First-principles data

Be on Ga's site next to a vacancy of Ga in zinc-blende GaAs (F-43m) (net spin 0 μB at charge 0 and 1 μB at charge -1, in a metastable form at charge -1) was studied in DD-r2SCAN (remark: the same atoms are lower as another defect; the spin is unsure; may be a broken-symmetry spin state; such values missed their lab check), where its vertical PL energy, conduction band electron captured by the defect at q = 0 equals 0.78 eV and its vertical excitation energy from the VBM to the defect level, initial charge state 0 equals 0.56 eV.
Within HISS, Sb on N's site in wurtzite AlN (P63mc) (net spin 2 μB at charge +2 and 1 μB at charge +1) (remark: the spin is unsure; such values missed their lab check) is found to have a vertical PL energy, conduction band electron captured by the defect at q = +2 of 4.14 eV, an optical ionization energy (vertical) for electron detrapping from charge +1 of 5.57 eV, an Eem^vert (h⁺ capture, initial q = +1) of 1.05 eV and a vertical excitation energy from the VBM to the defect level, initial charge state +2 of 2.48 eV.